{"compound": "cubic ScAgPtZn", "space_group": "F-43m, cubic", "method": "MS1", "ΔHf [eV atom⁻¹]": -0.64}
{"compound": "orthorhombic V2Ni", "space_group": "Fmmm, orthorhombic", "method": "HSE06 hybrid DFT", "ΔHf [eV atom⁻¹]": -0.11}
{"compound": "orthorhombic HfNbV2C4", "space_group": "Pmm2, orthorhombic", "method": "DFT (PBEsol)", "ΔHf [eV atom⁻¹]": -0.59}
{"compound": "orthorhombic Ag2HgSnS2Se2", "space_group": "Fmm2, orthorhombic", "method": "optB88-vdW", "remark": "doubtful: it includes the strain energy of another functional's geometry", "ΔHf [eV atom⁻¹]": -0.24}
{"compound": "Y3AlN4", "space_group": "R3m", "method": "WC", "ΔHf [eV atom⁻¹]": -1.61}
{"compound": "orthorhombic Ga4AsSb3", "space_group": "Pmm2, orthorhombic", "method": "rMS-RPBEl", "ΔHf [eV atom⁻¹]": -0.17}
{"compound": "rhombohedral Ti3Mo3SnGe", "space_group": "R3, rhombohedral", "method": "r2SCAN meta-GGA", "ΔHf [eV atom⁻¹]": -0.31}
{"compound": "trigonal CsCaSbBr6", "space_group": "P312, trigonal", "method": "DFT-LDA", "ΔHf [eV atom⁻¹]": -1.65}
{"compound": "orthorhombic Pt2CuAl", "space_group": "Cmmm, orthorhombic", "method": "DFT (PBEsol)", "ΔHf [eV atom⁻¹]": -0.67}
{"compound": "trigonal VMn3Ga2C2", "space_group": "P3m1, trigonal", "method": "HSE06 hybrid DFT", "ΔHf [eV atom⁻¹]": -0.07}
{"compound": "tetragonal TaRhCoMn", "space_group": "I-4m2, tetragonal", "method": "MACE-MPA-0 (machine-learned potential)", "ΔHf [eV atom⁻¹]": -0.26}
{"compound": "monoclinic BaIn2Te3Se", "space_group": "C2, monoclinic", "method": "MACE-MPA-0 (machine-learned potential)", "ΔHf [eV atom⁻¹]": -0.85}
{"compound": "Hf3SiO8", "space_group": "I-42m", "method": "r2SCAN+D3(BJ)", "remark": "doubtful: it includes the strain energy of another functional's geometry", "ΔHf [eV atom⁻¹]": -3.61}
{"compound": "orthorhombic YScN2", "space_group": "Cmmm, orthorhombic", "method": "DFT (PBEsol)", "ΔHf [eV atom⁻¹]": -1.89}
{"compound": "Au2CuAl3", "space_group": "P-3m1", "method": "TM", "ΔHf [eV atom⁻¹]": -0.17}
{"compound": "HgPb3S3Se", "space_group": "Pmmm", "method": "r2SCAN+rVV10", "remark": "doubtful: it includes the strain energy of another functional's geometry", "ΔHf [eV atom⁻¹]": -0.53}
{"compound": "rhombohedral Cd2Sn2ZnSe5", "space_group": "R3m, rhombohedral", "method": "PET-MAD-S 1.6 (machine-learned potential)", "ΔHf [eV atom⁻¹]": -0.52}
{"compound": "trigonal Ga2Al2P3Sb", "space_group": "P3m1, trigonal", "method": "DFT-LDA", "ΔHf [eV atom⁻¹]": -0.39}
{"compound": "orthorhombic HfRhNiCu", "space_group": "Pmmm, orthorhombic", "method": "r2SCAN meta-GGA", "ΔHf [eV atom⁻¹]": -0.56}
{"compound": "Pt2SSe3", "space_group": "P-3m1", "method": "BEEF-vdW", "remark": "doubtful: it relaxed to a cell whose proportions differ from the given one's by over 8%", "ΔHf [eV atom⁻¹]": -0.35}
{"compound": "rhombohedral NaInSeTe", "space_group": "R3m, rhombohedral", "method": "PET-OMat-S (machine-learned potential)", "ΔHf [eV atom⁻¹]": -0.65}
{"compound": "hexagonal Ta4C2SiGe", "space_group": "P-6m2, hexagonal", "method": "r2SCAN meta-GGA", "ΔHf [eV atom⁻¹]": -0.58}
{"compound": "hexagonal Na2AgInSe2", "space_group": "P-6m2, hexagonal", "method": "r2SCAN meta-GGA", "ΔHf [eV atom⁻¹]": -0.56}
{"compound": "orthorhombic Zr2AuAg", "space_group": "Cmmm, orthorhombic", "method": "HSE06 hybrid DFT", "remark": "doubtful: it relaxed to a cell whose proportions differ from the given one's by over 8%", "ΔHf [eV atom⁻¹]": -0.21}
{"compound": "cubic TiIr6Rh", "space_group": "Fm-3m, cubic", "method": "revTPSS", "ΔHf [eV atom⁻¹]": -0.37}
{"compound": "rhombohedral Hg2Zn3S5", "space_group": "R3m, rhombohedral", "method": "HSE06 hybrid DFT", "ΔHf [eV atom⁻¹]": -0.65}
{"compound": "MgGa2HfO6", "space_group": "R3", "method": "r2SCAN+D3(BJ)-ATM", "remark": "doubtful: it includes the strain energy of another functional's geometry", "ΔHf [eV atom⁻¹]": -2.75}
{"compound": "orthorhombic BaSeBr", "space_group": "Immm, orthorhombic", "method": "DFT (PBEsol)", "ΔHf [eV atom⁻¹]": -1.89}
{"compound": "monoclinic Cu2MgSiS4", "space_group": "Pc, monoclinic", "method": "PET-OMat-S (machine-learned potential)", "ΔHf [eV atom⁻¹]": -0.71}
{"compound": "cubic CaPdAg4", "space_group": "F-43m, cubic", "method": "PET-OMAD-S (machine-learned potential)", "ΔHf [eV atom⁻¹]": -0.17}
{"compound": "In3GaSb2As6", "space_group": "P3m1", "method": "AM05", "remark": "doubtful: it includes the strain energy of another functional's geometry", "ΔHf [eV atom⁻¹]": 0.00}
{"compound": "cubic AuCoP", "space_group": "F-43m, cubic", "method": "r2SCAN meta-GGA", "ΔHf [eV atom⁻¹]": 0.10}